Simulation summary

According to HSE06 + Boltzmann transport with a constant mean free path, CaPdPb intermetallic in #62 (r2SCAN structure, axes b < a < c) (remark: the same calculation in r2SCAN missed its lab check) has an apparent carrier density 1/(e·abs(⟨RH⟩)) at 295 K of 2.56 ×10²² cm⁻³ and a ratio of Hall mobility to mean free path (in nm) at 295 K of 1.18 cm²/(V s).